Computed values

Compound & Space group & System & Method & Minimum distance between the two silver atoms [Å] \\
\hline
ZnAg$_2$Ni$_{10}$Sb$_3$ & Pmm2 & far pair & r2SCAN & 5.613 \\
Cu$_4$Pd$_{11}$AgB$_2$ & Pm & close pair & r2SCAN & 2.784 \\
Au$_{11}$AgNb$_4$ & Cm & far pair & r2SCAN & 5.015 \\
Rh$_{10}$Ag$_2$Ir$_3$Fe & Pmm2 & far pair & r2SCAN & 6.092 \\